Computed values

NbW₆Mo₅ [Immm], (001)-oriented surface, slab thickness = 20.1 Å; HISS; calculated E_gap 0.00 eV
CaAuBi2 [P4/nmm], (100) surface, 11.7 Å film; HISS; calculated E_gap 0.00 eV
Y₂STeSe [Cm]; GW (G0W0 from r²SCAN); calculated E_gap 2.59 eV
Ta₃Mo₅ [I4mm], (100)-oriented surface, slab thickness = 4.5 Å; r²SCAN; calculated E_gap 0.00 eV